First-principles data

When Ag1 Ga2 Ti2 Zn1 (#187) (at a pressure of 12 GPa) is calculated with r²SCAN, the electronic density of states near the Fermi level (within about 0.2 eV) is 0.557 states/eV per atom.
When Cd1 Ga1 Zn2 (#123) is calculated with HISS, the electronic density of states near the Fermi level (within about 0.2 eV) is 0.210 states/eV per atom, the stiffness matrix element C11 is 56.17 GPa, the stiffness matrix element C12 is 60.10 GPa, the stiffness matrix element C13 is 38.06 GPa, the stiffness matrix element C33 is 199.2 GPa and the stiffness matrix element C44 is 41.13 GPa.
When As2 Ga3 N1 (#156) is calculated with MS-PBEl, the electronic density of states near the Fermi level (within about 0.2 eV) is 0.092 states/eV per atom.
When Al1 B1 Ir4 Tl4 (#12) is calculated with r²SCAN, the electronic density of states near the Fermi level (within about 0.2 eV) is 0.352 states/eV per atom.